Li2MgTiO4 (Imm2) by r2SCAN+U -> volume 8.9 Å³/atom
CsCoO2 (I-42d) by DFT (r2SCAN) -> volume 17.7 Å³/atom
SnZrO$_{3}$ (C2/m, no. 12) by DFT (PBE) -> volume 20.9 Å³/atom
ThOF$_{2}$ (P2$_{1}$/m, no. 11) by DFT (r2SCAN) -> volume 15.7 Å³/atom
BiSrO$_{2}$Cl (Cmmm, no. 65) by DFT (r2SCAN) -> volume 20.5 Å³/atom
MnTl$_{4}$S$_{3}$ (P$\bar{3}$m1, no. 164) by DFT (r2SCAN) -> volume 27.7 Å³/atom
PtCs$_{2}$Sb$_{2}$ (Cmcm, no. 63) by DFT (PBE) -> volume 41.4 Å³/atom
AuCsF$_{2}$ (I4/mcm, no. 140) by DFT (r2SCAN) -> volume 23.2 Å³/atom